First-principles data

Si dangling bond (backed by two C and one N) with an added S near the nitrided SiO2/4H-SiC(11-20) interface, 0.7 Å into the 4H-SiC from interface 2 / HISS (remark: one site in one model; a lower structure may be missing; the same calculation in HSE06 missed its lab check) / (0/-1) charge transition level above the VBM of 4H-SiC 1.82 eV